Ir2PtNi (space group No. 119) by r²SCAN => mean Fermi velocity 3.512 10⁵ m/s